Simulation summary

[MS-B86bl] rhombohedral LaNi2Ga [R-3m, #166], (11-20)-oriented surface, 12.4 Å film: density of states within about 0.2 eV of the Fermi level = 0.692 states/eV per atom
[r²SCAN+D3(BJ)] orthorhombic Ru2Si [Pnma, #62], (010)-oriented surface, 8.0 Å film: density of states within about 0.2 eV of the Fermi level = 0.679 states/eV per atom
[HSE] trigonal SnGeSe3 [P-31m, #162], two-dimensional crystal, 2 layers: density of states within about 0.2 eV of the Fermi level = 0.343 states/eV per atom
[r²SCAN] Rh3Pd [I4/mmm], (100) surface, 7.6 Å film: density of states within about 0.2 eV of the Fermi level = 1.798 states/eV per atom